Simulation summary

Mo(C6H6)2 adsorbed on clean (0001) facet of Co (cell footprint 0.84 nm²) was studied in r2SCAN+rVV10 (remark: crowded by its periodic images; the adsorbed molecule has a nearly broken bond), where its d_min(Mo_molecule–Co_surface) equals 2.51 Å, its d_min(C_molecule–Co_surface) equals 2.03 Å, its maximum adsorption-induced Mo–C bond stretching in the molecule equals 135 % and its net charge of the adsorbed molecule by Bader charge analysis equals -0.40 e.